Calculations on tetragonal Mg3PtAu2 [P4/mmm, no. 123] with PET-OMAD-S (machine-learned potential) (remark: without LO-TO splitting) yield a maximum zone-center phonon frequency (no LO-TO splitting) of 284 cm-1.